DFT results

BaIn3S5Cl in P1 was studied in r2SCAN+rVV10, where its ΔE_f equals -1.19 eV/atom.
Within DFT-PBE, Li2PtGa in F-43m is found to have a ΔE_f of -0.66 eV/atom.
KInTe2 in I-42d, No. 122 was studied in DFT-PBE, where its ΔE_f equals -0.67 eV/atom.
Within DFT-r2SCAN, Li4SbF7 in F-43m, No. 216 is found to have a ΔE_f of -2.86 eV/atom.
Within r2SCAN+rVV10, Li2MgCdBi2 in P-4m2, No. 115 is found to have a ΔE_f of -0.42 eV/atom.
Pr2(O2)3 in R-3c, No. 167 was studied in DFT-r2SCAN, where its ΔE_f equals -2.18 eV/atom.
V2Re3Ru2Al3 in P4mm, No. 99 (spin-paired calculation) was studied in DFT-r2SCAN, where its ΔE_f equals -0.51 eV/atom.
CsCl-type ReAl was studied in DFT-r2SCAN, where its ΔE_f equals -0.01 eV/atom.